- an O vacancy near the interface of amorphous Al2O3 on β-Ga2O3(-201), 1.1 Å into the β-Ga2O3 from interface 1, total charge 0, reaction: the O vacancy + H2 → 2 H on its cations: HSE06 (remark: one path at one site in one model; not checked against measurements) forward activation energy 0.25 eV, reverse reaction barrier 1.25 eV, reaction energy (negative = exothermic) -1.00 eV
- alpha-alumina, substitutional Sn on the Al site, q = +1, defect density 1×10²⁰ cm⁻³, without phonon-carrier scattering: HSE06 (partly with r²SCAN force constants) + T-matrix and Boltzmann transport (remark: the same calculation in r2SCAN missed its lab check on dopants that give free carriers; the defect's scattering is probably a little low) mean phonon-defect scattering rate at 2 THz (force-constant perturbation only) 0.12 ns⁻¹, mean phonon-defect scattering rate at 3 THz (force-constant perturbation only) 0.67 ns⁻¹, mean phonon-defect scattering rate at 4 THz (force-constant perturbation only) 2.4 ns⁻¹, mean phonon-defect scattering rate at 6 THz (force-constant perturbation only) 17 ns⁻¹, mean phonon-defect scattering rate at 8 THz (force-constant perturbation only) 54 ns⁻¹, mean phonon-defect scattering rate at 12 THz (force-constant perturbation only) 100 ns⁻¹
- silicon-rich amorphous SiN:H network in which H makes up 13% of the atoms (Si₅₂N₅₆H₁₆ cell), reaction Si-Si + H2O → Si-OH + H-Si of one molecule with one Si-Si bond, minimum over the sampled bonds of this type: r²SCAN on r²SCAN+rVV10 geometries (remark: barely checked against measurements; the glass is a bond-switching model; probably about 0.2 eV too low, to judge by coupled cluster on molecules) TS energy (relative to the isolated molecule and bare glass) 0.33 eV
- gaseous POF3⁺, doublet, cation of: phosphoryl fluoride: ωB97X-D3(BJ) charge on the P atom from Hirshfeld population analysis (HPA) 0.84 e, charge on the O atom from Hirshfeld population analysis (HPA) 0.07 e, Hirshfeld net atomic charge on each fluorine 0.03 e, spin population (Hirshfeld) of the phosphorus atom 0.07, spin population (Hirshfeld) of the oxygen atom 0.88, Hirshfeld spin on each F 0.01
- the transition state of the gas-phase ligand exchange Ti(N(CH3)2)4 + Al(CH3)3 → Ti(N(CH3)2)3(CH3) + Al(N(CH3)2)(CH3)2, singlet path: ωB97X-D3(BJ) absolute frequency of the imaginary mode 91 cm^-1, Hirshfeld group charge Q of the atoms originating from the first reactant 0.07 e
- neutral complex [Ti(H₃SiO₄)(OH)₃(H₂O)₂] in water, distorted octahedral, singlet, ligand bound by 1 O, protonated at O ×3; ligand, in any protonation state: silicate: B3LYP-D4/C-PCM with no outer waters Ti–O(ligand) distance 1.885 Å, shortest Ti–OH bond length 1.837 Å, d_max(Ti–OH) 1.906 Å, shortest Ti–O(water) distance 2.216 Å, max. titanium–water bond length r(Ti–O_w) 2.355 Å
- bcc Mo(110) / Ir2Si-terminated MnP-type IrSi(101) junction, ordered bottom → top, 15:4 lateral supercell, strained ≤2.7%, close-packed directions in parallel: GGA-PBEsol (remark: the same calculation in r2SCAN missed its lab check; an idealized interface; a lower structure may exist) interfacial work of adhesion, IrSi overlayer on Mo 4.38 J/m2
- a single W adatom on one layer of pseudomorphic Pd on Mo(110): transition-state theory on r²SCAN+rVV10 (remark: not checked against measurements; the adatom is metastable, as it's lower once it enters or rearranges the surface; the added element's arrangement is assumed; the prefactor is assumed, and may be tenfold off) exchange rate per path with a surface atom at 25 °C 4.1e+07 s⁻¹, exchange rate per path with a surface atom at 100 °C 4.5e+08 s⁻¹, exchange rate per path with a surface atom at 250 °C 6.9e+09 s⁻¹, exchange rate per path with a surface atom at 400 °C 3.2e+10 s⁻¹